Pt3Ni3GeSi2 in P-6 by PET-OMat-S (machine-learned potential) → volume 13.2 Å³ per atom
hexagonal close-packed Ag, starting from hexagonal close packing by PBE+D2 (remark: doubtful) → average v_F 12.83 10⁵ m/s